RhAgCuAl5 in P3m1 by hybrid DFT (HSE06) (remark: doubtful: it includes the strain energy of another functional's geometry) → formation energy -0.38 eV/atom
Pt4NiCuGa2 in P4/mmm by MS1 (remark: doubtful: it includes the strain energy of another functional's geometry) → formation energy -0.45 eV/atom
In4Al2N3As3 in P3m1 by DFT (r2SCAN) → formation energy -0.14 eV/atom
TmCd3 in Pm-3m by rMS-RPBEl → formation energy -0.24 eV/atom
SrMg2P2O8 in P-3 by DFT (PBEsol) → formation energy -2.81 eV/atom
YTaN2O in Fmmm by DFT (r2SCAN) (remark: doubtful: it includes the strain energy of another functional's geometry) → formation energy -2.13 eV/atom
Pt3Ni3Ge4 in Cm by MACE-MPA-0 (machine-learned potential) → formation energy -0.36 eV/atom
VCuAl in P4/nmm by DFT (PBEsol) → formation energy -0.20 eV/atom
Al7P2AsSb4 in R3m by DFT (PBEsol) → formation energy -0.22 eV/atom
AgZnNbO4 in C2, atomic ordering with C2 symmetry by DFT (PBEsol) → formation energy -1.69 eV/atom
Pb2FeH6 in Fm-3m by RPA@r2SCAN → formation energy 0.26 eV/atom
LaRuC2 in Amm2 by vdW-DF (remark: doubtful: it includes the strain energy of another functional's geometry) → formation energy -0.27 eV/atom
MgSn3O4 in I4mm by SevenNet-0 (machine-learned potential) (remark: doubtful: it includes the strain energy of another functional's geometry) → formation energy -1.52 eV/atom
C7H7NO2S4 in P21/c by rVV10 → formation energy -0.24 eV/atom
FeCo3N in Pm-3m by DFT (PBEsol) → formation energy -0.07 eV/atom
In5AgCu in I4mm by DFT (r2SCAN) → formation energy 0.05 eV/atom
Ge4SeSTe2 in I-4 by SevenNet-l3i5 (machine-learned potential) → formation energy 0.02 eV/atom
Ba2Sr2SnGeS8 in Pm by MS1 (remark: doubtful: it includes the strain energy of another functional's geometry) → formation energy -1.56 eV/atom
In2GaAl5N8 in Cm by r2SCAN+D3(BJ)-ATM (remark: doubtful: it includes the strain energy of another functional's geometry) → formation energy -1.09 eV/atom
CsCuAs in C2/m by DFT (PBEsol) → formation energy -0.26 eV/atom
Zr3SiAs in Cmcm by DFT (r2SCAN) → formation energy -0.88 eV/atom
LiCa2CuO4 in P4/mmm by DFT (PBEsol) → formation energy -2.11 eV/atom
PtCu6 in R-3 by WC → formation energy -0.07 eV/atom
TiNbRh6Tl4 in Cmmm by DFT (PBEsol) → formation energy -0.17 eV/atom